With DFT-LDA, we obtain for Y4AsSb2Se in Imma (Imma order with 46% unlike pairs) a N(E) within ~0.4 eV of E_F of 0.270 states/eV per atom.
With AM05, we obtain for Ag2FeCuBi2O8 in #81 a N(E) within ~0.4 eV of E_F of 0.393 states/eV per atom, a spin polarization ratio near the Fermi energy of 18.97 % and a maximum spin magnetic moment on a single atom of 2.615 μ_B.